DFT results

## Co5Ga (space group C2/m), (001)-oriented surface
DFT (r2SCAN) results
surface energy: 2.13 J/m2

## Mn6Co5In (space group Cmmm)
DFT (r2SCAN) results
bulk elastic modulus: 150 GPa

## Lu7InW8O32 (space group C2)
r²SCAN+U results
E_f: -2.83 eV per atom

## Si15AsF64 (space group P-43m)
hybrid DFT (HSE06) results
computed E_gap: 2.30 eV

## HgZn15Si8O40 (space group P1)
DFT (r2SCAN) results
crystallographic density Dx: 3.86 g/cm³
formation energy with respect to competing phases: 121 meV atom⁻¹
atomisation energy per atom: 4.53 eV per atom

## TiGeSi (space group C2/c), (11-1) surface
DFT (r2SCAN) results
E_vac − EF: 4.43 eV

## 2H-YCuO2 (space group P63/mmc)
the study of doping limits (r²SCAN, against HSE06's band edges) results
p-type pinning energy relative to the VBM: -0.03 eV

## CuInSnSe4 (space group I-4)
hybrid DFT (HSE06) results
computed E_gap: 1.31 eV
experimental value: CuInSnSe4 (tetragonal): band gap = 0.71 eV

## BiSc(BO3)2 (space group R-3)
DFT (r2SCAN) results
E_f: -2.63 eV per atom

## Mg2VN3 (space group Cc)
DFT (r2SCAN) results
E_f: -1.11 eV per atom

## Ge6SiO8 (space group F-43m)
DFT (r2SCAN) results
volume: 16.1 A^3/atom

## ScRuSn (space group I4/mmm)
DFT (r2SCAN) results
bulk elastic modulus: 93 GPa

## Sc6Mg2C (space group Fm-3m), (331)-oriented surface
DFT (PBEsol) results
surface energy: 1.44 J/m2

## Ba4PtO6 (space group R-3c)
DD-r²SCANH with spin-orbit coupling results
lowest direct band-to-band transition energy minus band gap in DD-r2SCANH: 0.15 eV

## wolframite-type InVO4 (space group P2/c)
HSE06 (on a learned potential's structures, which DFT didn't relax again where its forces were small, with any size correction from that potential's own relaxations, and in HSE06's lattice) results
remark: here with no correction for the supercell's size
O vacancy migration barrier along the lowest-energy path (HSE06): 0.78 eV

## PrCuO2 (space group R-3m), (01-12)-oriented surface
the study of adsorption in HSE06 (starting from r²SCAN's structures) results
DFT-HSE06 adsorption energy of atomic hydrogen: 1.03 eV

## Zr3Ti2Si3 (space group P63/mcm)
r²SCAN, from the Fermi surface results
average plasma frequency ωp: 2.26 eV

## RbK3Li12Si4O16 (space group I4/m)
DFT (PBEsol) results
E_f: -2.35 eV per atom

## Cs2Zn3GeSb4 (space group Ibam)
DFT (r2SCAN) results
crystallographic density Dx: 5.34 g/cm³
formation energy with respect to competing phases: 25 meV atom⁻¹
atomisation energy per atom: 2.30 eV per atom
electronic density of states at the Fermi level N(EF): 0.27 per eV per atom

## orthorhombic perovskite neodymium scandate
DFT (r2SCAN) results
crystallographic density Dx: 6.07 g/cm³
formation energy with respect to competing phases: -47 meV atom⁻¹
experimental value: density = 6.122 g/cm³ (perovskite, from unit-cell volume)

## pyrochlore lanthanum hafnate (space group Fd-3m), sulfur interstitial
r²SCAN, against HSE06's band edges results
donor ionisation energy (EC − ED): 3.42 eV
acceptor level position above Ev: 3.22 eV
depth of the defect's deepest level from the nearer band edge: 2.76 eV

## cinnabar (mercury sulfide), silicon at the sulfur position
r²SCAN+rVV10, against HSE06's band edges results
donor ionisation energy (EC − ED): 1.04 eV
acceptor level position above Ev: 1.24 eV
depth of the defect's deepest level from the nearer band edge: 1.04 eV

## Cu8Sn3VSe4S8 (space group Cm)
DFT (r2SCAN) results
crystallographic density Dx: 5.02 g/cm³
formation energy with respect to competing phases: 67 meV atom⁻¹
atomisation energy per atom: 3.74 eV per atom
electronic density of states at the Fermi level N(EF): 0.18 per eV per atom

## NbGe (space group P213)
DFT (r2SCAN) results
average vacancy-set energy: 2.63 eV

## CeThSi (space group I4/mmm)
r²SCAN+rVV10 results
shear modulus: 48 GPa
modulus of elasticity in tension: 121 GPa

## LaMo6Se4S4 (space group P1), (101)-oriented surface
DFT (r2SCAN) results
surface energy: 0.57 J/m2

## MgGe2O5 (space group Cmcm), (110)-oriented surface
DFT (r2SCAN) results
surface energy: 0.84 J/m2

## ThCr2Si2-type NdCo2P2
DFT (r2SCAN) results
remark: 4f levels left out
computed E_gap: 0.00 eV

## DyZnAsO (space group P4/nmm)
DFT (r2SCAN) results
electron effective mass in the lightest direction: 0.41 m_0
electron effective mass in the heaviest direction: 1.04 m_0
splitting between the lowest and next conduction bands at the conduction band minimum: 0.06 eV
smallest splitting between the lowest and next conduction bands near the conduction band minimum: 0.05 eV
energy of the lowest opposite-spin conduction state above the conduction band minimum: 0.00 eV
mh* along the lightest direction: 0.28 m_0

## hexagonal GeSb4Te7 (space group P-3m1), (10-13) surface
r²SCAN+rVV10 results
surface energy: 0.38 J/m2

## Hf15VO32 (space group P1)
DFT (r2SCAN) results
bulk elastic modulus: 205 GPa

## CdSiAsP (space group I212121)
r²SCAN+rVV10 results
crystallographic density Dx: 4.59 g/cm³
formation energy with respect to competing phases: 6 meV atom⁻¹
atomisation energy per atom: 3.42 eV per atom